- MoCrSi2 (P21), (001) surface, 14.1 Å film: GGA-PBEsol average nearest-neighbor distance 2.392 angstrom, distance between the top and bottom atomic planes of the slab 12.40 angstrom, min. internuclear distance 2.336 angstrom
- w-boron nitride (P6_3mc, No. 186), (11-20) facet, 3.8 Å thick layer: GGA-PBEsol average nearest-neighbor distance 1.458 angstrom, distance between the top and bottom atomic planes of the slab 2.525 angstrom, min. internuclear distance 1.415 angstrom
- B20 nickel monosilicide (P2_13, No. 198), (001) facet, 6.7 Å thick layer: GGA-PBEsol average nearest-neighbor distance 2.302 angstrom, distance between the top and bottom atomic planes of the slab 5.314 angstrom, min. internuclear distance 2.270 angstrom
- CuBiSCl2 (Cmcm), (100) surface, 4.0 Å film: GGA-PBE average nearest-neighbor distance 2.468 angstrom, distance between the top and bottom atomic planes of the slab 3.485 angstrom, min. internuclear distance 2.203 angstrom
- zirconium monocarbide, slab model of the (001) surface, approximately 12 Å thick, with Ti on the outermost Zr sites: GGA-PBE average nearest-neighbor distance 2.204 angstrom, thickness t measured between outermost atomic centres 9.204 angstrom, substituent–host nearest-neighbor distance in the film 2.074 angstrom
- GaAlSb2 (R3m, No. 160), (11-20) facet, 4.4 Å thick layer: GGA-PBE average nearest-neighbor distance 2.639 angstrom, distance between the top and bottom atomic planes of the slab 2.784 angstrom, min. internuclear distance 2.636 angstrom
- SnSiC2 (P6_3mc, No. 186), (11-20) facet, 5.0 Å thick layer: GGA-PBE average nearest-neighbor distance 1.851 angstrom, distance between the top and bottom atomic planes of the slab 3.655 angstrom, min. internuclear distance 1.631 angstrom
- ZrTiSe4 (P2/m, No. 10), two-dimensional crystal, 2L: PBE+D3(BJ) average nearest-neighbor distance 2.587 angstrom, thickness t measured between outermost atomic centres 9.207 angstrom, average spacing between adjacent layers 5.988 angstrom
- AlSb (F-43m), (110) surface, 8.8 Å film: r²SCAN average nearest-neighbor distance 2.658 angstrom, distance between the top and bottom atomic planes of the slab 7.109 angstrom, min. internuclear distance 2.646 angstrom
- Cs2NF (Imm2, No. 44), (100) facet, 3.7 Å thick layer: GGA-PBEsol average nearest-neighbor distance 2.642 angstrom, distance between the top and bottom atomic planes of the slab 1.438 angstrom, min. internuclear distance 2.618 angstrom
- TiMoN (I4_1md, No. 109), (110) facet, 7.4 Å thick layer: GGA-PBEsol average nearest-neighbor distance 1.976 angstrom, distance between the top and bottom atomic planes of the slab 5.984 angstrom, min. internuclear distance 1.854 angstrom
- TiNbGe2Si2 (C2, No. 5), (100) facet, 6.4 Å thick layer: GGA-PBEsol average nearest-neighbor distance 2.579 angstrom, distance between the top and bottom atomic planes of the slab 4.450 angstrom, min. internuclear distance 2.504 angstrom
- carbon (R-3m, No. 166), two-dimensional crystal, 2L: rev-vdW-DF2 average nearest-neighbor distance 1.423 angstrom, thickness t measured between outermost atomic centres 3.577 angstrom, average spacing between adjacent layers 3.577 angstrom
- SrSnS3 (Pnma, No. 62), (010) facet, 3.9 Å thick layer: GGA-PBEsol average nearest-neighbor distance 2.487 angstrom, distance between the top and bottom atomic planes of the slab 3.123 angstrom, min. internuclear distance 2.354 angstrom
- titania (Pnma, No. 62), (001) facet, 9.1 Å thick layer: GGA-PBE average nearest-neighbor distance 1.861 angstrom, distance between the top and bottom atomic planes of the slab 7.776 angstrom, min. internuclear distance 1.808 angstrom
- Ru5Ni (Pmn2_1, No. 31), (100) facet, 5.4 Å thick layer: GGA-PBE average nearest-neighbor distance 2.500 angstrom, distance between the top and bottom atomic planes of the slab 3.911 angstrom, min. internuclear distance 2.448 angstrom
- AlB2P2As (P3m1, No. 156), (11-20) facet, 5.2 Å thick layer: GGA-PBE average nearest-neighbor distance 2.026 angstrom, distance between the top and bottom atomic planes of the slab 4.352 angstrom, min. internuclear distance 1.912 angstrom
- NbW2S3Se3 (Cm), sheet, 1 layer: PBE+D3(BJ) average nearest-neighbor distance 2.455 angstrom, thickness t measured between outermost atomic centres 3.495 angstrom, a 3.286 angstrom, b 17.04 angstrom
- WTiC2 (R-3m, No. 166), (10-10) facet, 5.2 Å thick layer: LDA average nearest-neighbor distance 1.968 angstrom, distance between the top and bottom atomic planes of the slab 4.286 angstrom, min. internuclear distance 1.910 angstrom
- Rb2PdTe2 (Immm), (100) surface, 4.0 Å film: LDA average nearest-neighbor distance 2.807 angstrom, distance between the top and bottom atomic planes of the slab 2.775 angstrom, min. internuclear distance 2.491 angstrom
- CoCu4, slab model of the (100) surface, ~7 Å slab cut parallel to {211} of the cubic parent structure, with Al occupying the outermost Cu sites: GGA-PBEsol average nearest-neighbor distance 2.463 angstrom, thickness t measured between outermost atomic centres 6.535 angstrom, substituent–host nearest-neighbor distance in the film 2.451 angstrom
- Hf5Te4 (I4/m, No. 87), (001) facet, 7.6 Å thick layer: GGA-PBE average nearest-neighbor distance 2.886 angstrom, distance between the top and bottom atomic planes of the slab 6.369 angstrom, min. internuclear distance 2.867 angstrom
- In2GaAl2As5 (Cm, No. 8), (010) facet, 6.2 Å thick layer: GGA-PBEsol average nearest-neighbor distance 2.482 angstrom, distance between the top and bottom atomic planes of the slab 4.795 angstrom, min. internuclear distance 2.423 angstrom
- SnPbSeTe (P4/nmm), (100) surface, 8.8 Å film: r²SCAN average nearest-neighbor distance 2.892 angstrom, distance between the top and bottom atomic planes of the slab 7.011 angstrom, min. internuclear distance 2.813 angstrom
- Mg3Zn2O5 (C2/m, No. 12), (100) facet, 4.3 Å thick layer: LDA average nearest-neighbor distance 1.871 angstrom, distance between the top and bottom atomic planes of the slab 3.209 angstrom, min. internuclear distance 1.826 angstrom
- WSiC2 (R3m, No. 160), (11-20) facet, 6.2 Å thick layer: GGA-PBE average nearest-neighbor distance 1.884 angstrom, distance between the top and bottom atomic planes of the slab 4.900 angstrom, min. internuclear distance 1.805 angstrom
- VCrMo2N4 (P-3m1, No. 164), (11-20) facet, 4.2 Å thick layer: GGA-PBE (remark: doubtful) average nearest-neighbor distance 1.989 angstrom, distance between the top and bottom atomic planes of the slab 2.707 angstrom, min. internuclear distance 1.936 angstrom
- β-PbO (Pbcm), sheet, 1 layer: r2SCAN+rVV10 average nearest-neighbor distance 2.214 angstrom, thickness t measured between outermost atomic centres 2.721 angstrom, a 4.695 angstrom, b 5.557 angstrom
- SrLi4CTe (R3m), (11-20) surface, 8.5 Å film: GGA-PBE average nearest-neighbor distance 2.336 angstrom, distance between the top and bottom atomic planes of the slab 7.376 angstrom, min. internuclear distance 2.050 angstrom
- Sb2Se3 (Pnma), sheet, 3 layers: PBE+D3(BJ) average nearest-neighbor distance 2.678 angstrom, thickness t measured between outermost atomic centres 17.06 angstrom, average spacing between adjacent layers 5.916 angstrom
- GaSn (P63/mmc), (10-10) surface, 15.3 Å film: GGA-PBE average nearest-neighbor distance 2.816 angstrom, distance between the top and bottom atomic planes of the slab 12.95 angstrom, min. internuclear distance 2.580 angstrom
- InGa2As3 (Imm2, No. 44), (010) facet, 12.2 Å thick layer: LDA average nearest-neighbor distance 2.453 angstrom, distance between the top and bottom atomic planes of the slab 10.86 angstrom, min. internuclear distance 2.415 angstrom